Calculated properties

Task: estimate the MACE-MPA-0 (machine-learned potential) result for tungsten hafnium sulfide (WHfS4) (I-4, no. 82).
Answer: K0 20 GPa

Task: estimate the DFT (PBEsol) result for ordered Cd0.5Zn0.5Te (P3m1, no. 156) ((0001) biaxial strain, ε = -3%).
Answer: a-axis length 4.278 Å, lattice constant c 7.451 Å, crystal density 6.089 g cm⁻³, ⟨dNN⟩ 2.647 Å, min. Te–1NN distance 2.614 Å and maximum first-shell Te–neighbour separation r_max 2.773 Å

Q: What does RPBE+SOC give for ScInN2 (P4/mmm) (remark: doubtful: the gap is so narrow that the bands may be inverted)?
A: The me* is 0.08 m₀.

Q: What does AM05 give for wurtzite AlN (P63mc)?
A: The K0 is 201 GPa.
Measurements on it find a bulk modulus of 208 GPa (wurtzite).